Computed values

NH<sub>2</sub>-terminated α-cristobalite SiO<sub>2</sub>(101) (4.9 NH<sub>2</sub>/nm²), RuO4 adsorbed, at a gas pressure of 10 Pa, in a 1.63 nm² simulation cell / transition-state theory on rev-vdW-DF2//r²SCAN+rVV10 (remark: not checked against measurements; the slab has a lower form; the surface is metastable, as it has a lower form) / log10 of the equilibrium fractional coverage by the intact molecule, ignoring reactions (250 °C) -9.3